Simulation summary

| Compound | System | Theory | Remark | Harmonic band position averaged over modes with intensities as weights [cm-1] |
|---|---|---|---|---|
| W(110) with no preadsorbed species | band of the umbrella of CH3 bonded to Si and W (mixed with the antisymmetric deformation of CH3 bonded to Si and W; 2 modes per cell) at the reacting site after the step SiMe3(NMe2) → SiMe3* + NMe2*, 1.1 nm² supercell | PBEsol | such values missed their lab check in r2SCAN+rVV10; the product may have lower forms | 1292 |